{"compound": "MnCoS2", "space_group": "#166", "method": "DFT-PBEsol", "length of lattice vector a [Å]": 3.428, "c [Å]": 15.99, "volumetric mass density [g/cc]": 5.450, "mean distance to the closest neighbouring atom [Å]": 2.351, "minimum interatomic distance [Å]": 2.313}
{"compound": "In2Ga3As5", "space_group": "#5", "system": "(100) face, 18.5 Å slab", "method": "DFT-PBEsol", "theoretical Eg (direct) [eV]": 0.861, "measured": "Ga0.6In0.4As (alloy, F-43m): band gap = 0.9 eV (polycrystal, direct, n-type, extrapolated to 0 K, optical absorption)"}
{"compound": "BaSr2Ti2SnO9", "space_group": "#156", "method": "DFT-PBE", "bulk modulus K [GPa]": 156}
{"compound": "rutile GeO2", "system": "(110) face, 15.6 Å slab", "method": "DFT-PBEsol", "ionization potential (IP) [eV]": 7.81}